SrSnS₂ (Cm, #8), (010) face, 11.7 Å film by TASK → electron affinity 1.31 eV
Ba₂Mg₃Ag (R3̄m, #166), neutral Mg vacancy (VMg), 24-atom cell by r2SCAN → density of states within about 0.4 eV of the Fermi level 0.822 states/eV per atom
La2PtAuZn4 (Amm2), Ni substituting for Pt, 1 in 4 by WC (remark: doubtful: it includes the strain energy of another functional's geometry) → substitution energy 1.55 eV
Mg₅Si₃ (I4/mcm, #140), substitutional Zn impurity at the Mg site (ZnMg) (5-fold site), 1 in 40 by PBEsol (remark: doubtful: the result may have an error that comes from the set-up or the analysis) → mean distance from the doped site to its 5 nearest neighbours 2.732 Å
ZrPtSi₂ (Cmcm, #63) by MACE-MPA-0 (machine-learned potential) → bulk modulus 156 GPa
Ca₃YHf₂As₆ (C2/m, #12), (010) face, 17.8 Å film by r2SCAN → mean distance to the nearest neighbour 2.744 Å, distance between the film's outermost nuclei 16.58 Å, shortest distance between two atoms 2.553 Å
MgGa2 (P63/mmc), (0001) surface, 10.2 Å film by PBEsol → work function 4.40 eV
diiron phosphide (Pnma, #62), (100) face, 11.0 Å film by PBEsol+DMFT → largest lasting moment of a d shell in the paramagnet 1.730 μB, largest instantaneous moment of a d shell 2.281 μB, mass enhancement of the quasiparticles 2.886
Ba₂Sn₃O₈ (C2/m, #12), (110) face, 5.7 Å film by optPBE-vdW → electron affinity 3.03 eV
CuAgMnSiS₄ (I4̄, #82) by r2SCAN → computed band gap 1.45 eV
Pb3SnS4 (C2/m), (010) surface, 6.2 Å film by MACE-MPA-0 (machine-learned potential) → surface energy 0.41 J/m²
copper niobate, (100) surface slab, about 11 Å thick (on the ordered crystal's own axes), with S for the outermost O by PBEsol → density of states within about 0.2 eV of the Fermi level 0.294 states/eV per atom, spin polarisation near the Fermi level -14.85 %, largest spin moment on one atom 0.542 μB